We ran r2SCAN on the (001) facet of CuAu-I-type platinum manganese (top layer Mn, then Pt) and found that its work function is 4.36 eV.

We ran r2SCAN on the (101) facet of tetragonal AlFe₄Si₃ in No. 123 (top layer AlSi, then 2 Fe) and found that its work function is 5.01 eV.

We ran r2SCAN on the (110) surface of La5RuSn2 in Pbam (ending in La over La and Sn) and found that its work function is 2.58 eV.

We ran r2SCAN+rVV10 on the (101̄1) facet of rhombohedral Y₈Si₃AsTe₄ in No. 166 (top layer 2 Y, then Si₂Te₂) and found that its work function is 2.10 eV.